Crystal, Symmetry, System, lab value, Theory, Result
GeAs2Te4, "R-3m, #166", NSP calculation, "GeAs2Te4 (trigonal, R-3m): density 6.26 g/cm³ (X-ray density)", r²SCAN+rVV10, volumetric mass density 6.32 g/cm^3; atomisation energy per atom 2.89 eV/atom
ScZr2N, "Cmmm, #65", -, -, DFT-r2SCAN, volumetric mass density 5.48 g/cm^3; decomposition energy (negative if stable) 104 meV atom⁻¹; atomisation energy per atom 6.04 eV/atom; DOS at the Fermi level 0.70 per eV per atom
Ti4MoC4, "I4/m, #87", -, -, DFT-r2SCAN, volumetric mass density 5.54 g/cm^3; decomposition energy (negative if stable) 66 meV atom⁻¹; atomisation energy per atom 6.90 eV/atom; DOS at the Fermi level 0.41 per eV per atom
BaSrO2, "Fd-3m, #227", -, -, DFT-r2SCAN, volumetric mass density 5.56 g/cm^3; decomposition energy (negative if stable) 23 meV atom⁻¹; atomisation energy per atom 5.21 eV/atom
CsNiInF6, "Imma, #74", -, -, r²SCAN+U, volumetric mass density 4.57 g/cm^3; decomposition energy (negative if stable) -7 meV atom⁻¹
Ca5La3S8, "R-3m, #166", -, -, DFT-r2SCAN, volumetric mass density 3.77 g/cm^3; decomposition energy (negative if stable) 55 meV atom⁻¹; atomisation energy per atom 5.26 eV/atom; DOS at the Fermi level 0.34 per eV per atom
FeMoO4, "P-1, #2", -, "FeMoO4 (β (MnMoO4 type, monoclinic), C2/m): density 4.368 g/cm³ (X-ray density)", DFT-r2SCAN, volumetric mass density 4.48 g/cm^3; decomposition energy (negative if stable) 42 meV atom⁻¹; atomisation energy per atom 5.50 eV/atom
Cd3BeS4, "I-42m, #121", -, -, r²SCAN+rVV10, volumetric mass density 4.52 g/cm^3; decomposition energy (negative if stable) 26 meV atom⁻¹; atomisation energy per atom 3.38 eV/atom
DyFeC2, Amm2, -, -, DFT-r2SCAN, volumetric mass density 8.16 g/cm^3; decomposition energy (negative if stable) 20 meV atom⁻¹; DOS at the Fermi level 0.15 per eV per atom
V2AlC MAX phase, -, -, density 4.87 g/cm³ (theoretical density from lattice parameters), MS2, volumetric mass density 4.97 g/cm^3; DOS at the Fermi level 0.59 per eV per atom
Rb2Mg(H2P2O7)2·2H2O, "P-1, #2", -, -, r²SCAN+rVV10, volumetric mass density 2.72 g/cm^3; decomposition energy (negative if stable) -3 meV atom⁻¹; atomisation energy per atom 4.66 eV/atom
Mg2GaSbN4, Pc, -, -, DFT-r2SCAN, volumetric mass density 4.77 g/cm^3; decomposition energy (negative if stable) -15 meV atom⁻¹; atomisation energy per atom 4.07 eV/atom